First-principles data

According to r²SCAN with semicore states, an O atom (bonded to 1 In and 2 Ga at 1.82 to 2.12 Å) in amorphous In-Ga oxide (In:Ga = 1:1) (defect-free, quenched sample 4) (remark: such values missed their lab check; a learned potential made the glass) has a ¹⁷O QCC (C_Q) of 5.09 MHz.
According to DFT (r2SCAN), an O atom (bonded to 2 In and 2 Zn; 3.64 Å from the defect) at interstitial H (charge -1; as a hydroxyl; nearest metals Zn at 2.3 Å, Zn at 2.5 Å, In at 2.6 Å, In at 2.6 Å and Ga at 3.0 Å) in amorphous InGaZnO4 (cooled at 3 K/ps) (remark: such values missed their lab check; a learned potential made the glass; it may ionize in a larger cell; metals trap two of the electrons, and in HSE06 such forms are almost never as stable as charge +1) has a ¹⁷O QCC (C_Q) of 1.69 MHz and an EFG asymmetry parameter η of 0.51.
At the HSE06 on r²SCAN geometries level, an O atom (bonded to 1 In, 1 Ga and 2 Zn; 3.09 Å from the defect) at an O vacancy (charge 0; the missing O was bonded to 1 Ga and 2 Zn; nearest metals Ga at 1.5 Å, Zn at 1.6 Å, Zn at 2.0 Å, Zn at 3.5 Å and Zn at 3.6 Å) in amorphous mixed oxide of indium, gallium and zinc in the atomic proportions 1:1:2 (remark: such values missed their lab check; a learned potential made the glass) shows a ¹⁷O QCC (C_Q) of -3.03 MHz.
At the LAK on r²SCAN geometries level, an O atom (bonded to 2 In and 1 Zn; 3.51 Å from the defect) at interstitial H (charge +1; as a hydroxyl; nearest metals In at 2.3 Å, Zn at 2.5 Å, In at 2.6 Å, Zn at 3.0 Å and In at 3.1 Å) in amorphous mixed oxide of indium, gallium and zinc in the atomic proportions 2:1:3 (remark: such values missed their lab check; a learned potential made the glass) shows a ¹⁷O QCC (C_Q) of 4.50 MHz.
At the DFT (r2SCAN) level, an O atom (bonded to 2 In and 2 Zn at 1.97 to 2.28 Å) (the lower in coupling of 2 such) in amorphous oxide of In and Zn in the atomic ratio 1:1 (quenched structure 1, no defects) (remark: such values missed their lab check; a learned potential made the glass) shows a ¹⁷O QCC (C_Q) of -1.52 MHz and an EFG asymmetry parameter η of 0.79.
At the HSE06 on r²SCAN geometries level, an O atom (bonded to 4 In; 3.59 Å from the defect) at interstitial H (charge -1; as a hydroxyl; nearest metals In at 2.7 Å, In at 2.7 Å, In at 2.7 Å, In at 2.8 Å and In at 2.9 Å) in amorphous In-Ga oxide (In:Ga = 3:1) (remark: such values missed their lab check; a learned potential made the glass; it may ionize in a larger cell; metals trap two of the electrons, and in HSE06 such forms are almost never as stable as charge +1) shows a ¹⁷O QCC (C_Q) of 4.83 MHz.
According to HSE06 on r²SCAN geometries, an O atom (bonded to 2 In, 1 Ga and 1 Zn; to 1 In, 1 Ga and 1 Zn without the defect; 3.89 Å from the defect) at interstitial H (charge -1; as H on metal; nearest metals Zn at 1.7 Å, In at 1.8 Å, Ga at 2.8 Å, In at 3.2 Å and Zn at 3.2 Å) in amorphous mixed oxide of indium, gallium and zinc in the atomic proportions 1:3:2 (remark: such values missed their lab check; a learned potential made the glass; the structure isn't a minimum in HSE06; usually not the lowest form at this charge) has a ¹⁷O QCC (C_Q) of 3.45 MHz.
At the r²SCAN with semicore states level, an O atom (bonded to 1 In, 1 Ga and 1 Zn at 1.83 to 2.07 Å) in amorphous mixed oxide of indium, gallium and zinc in the atomic proportions 2:1:1 (quenched structure 6, no defects) (remark: such values missed their lab check; a learned potential made the glass) shows a ¹⁷O QCC (C_Q) of 4.14 MHz.
At the LAK on r²SCAN geometries level, an O atom (bonded to 1 Ga and 3 Zn; 2.76 Å from the defect) at interstitial H (charge -1; as a hydroxyl; nearest metals Ga at 2.3 Å, Zn at 2.4 Å, Ga at 2.7 Å, Ga at 2.8 Å and Zn at 2.9 Å) in amorphous oxide of Ga and Zn in the atomic ratio 1:2 (remark: such values missed their lab check; a learned potential made the glass; metals trap two of the electrons, and in HSE06 such forms are almost never as stable as charge +1) shows a ¹⁷O QCC (C_Q) of 1.70 MHz.
At the DFT (r2SCAN) level, an O atom (bonded to 2 In, 1 Ga and 1 Zn; 3.16 Å from the defect) at an O vacancy holding one H (charge +1; as H on metal; the missing O was bonded to 3 In and 1 Ga; nearest metals Ga at 1.9 Å, In at 2.2 Å, In at 2.4 Å, In at 2.5 Å and Ga at 3.4 Å) in amorphous mixed oxide of indium, gallium and zinc in the atomic proportions 2:1:2 (remark: such values missed their lab check; a learned potential made the glass) shows a ¹⁷O QCC (C_Q) of 2.78 MHz and an EFG asymmetry parameter η of 0.47.
According to HSE06 on r²SCAN geometries, an O atom (bonded to 2 Ga and 1 Zn; to 1 Ga and 2 Zn without the defect; 1.90 Å from the defect) at an O vacancy holding two H (charge 0; as two H on metals; the missing O was bonded to 2 Ga and 1 Zn; nearest metals Ga at 1.8 Å, Zn at 1.9 Å, Ga at 2.2 Å, Zn at 3.2 Å and Ga at 3.2 Å) in amorphous Ga-Zn oxide (Ga:Zn = 1:1) (remark: such values missed their lab check; a learned potential made the glass) has a ¹⁷O QCC (C_Q) of 3.58 MHz.
At the HSE06 on r²SCAN geometries level, an O atom (bonded to 4 In at 2.06 to 2.18 Å) in amorphous In2O3 (defect-free, quenched sample 2) (remark: such values missed their lab check; a learned potential made the glass) shows a ¹⁷O QCC (C_Q) of 1.51 MHz.